LDA predicts that the (001) lacunar spinel GaNb4Se8 surface (t_film = 5.2 Å) (remark: doubtful: it includes the strain energy of another functional's geometry) has a surface energy σ of 0.61 J/m².
In the lab, Mo (Im-3m) shows a mean surface energy of 1.96 J/m² (solid-vapor, at the melting point). GGA-PBE predicts that the (110) molybdenum surface (Im-3m) (t_film = 19.8 Å) (remark: doubtful: it includes the strain energy of another functional's geometry) has a surface energy σ of 3.02 J/m².
GGA-PBE gives the (001) surface of MgCuAl2 (Cmcm) (14.2 Å film) a density of states within about 0.2 eV of the Fermi energy of 0.357 states/eV per atom.
LDA gives Ca8Cl15S (Cm) (middle one of the dopant pairs) (remark: doubtful: it includes the strain energy of another functional's geometry) a pairwise interaction energy ΔE_int (positive = repulsive) of -3.427 eV.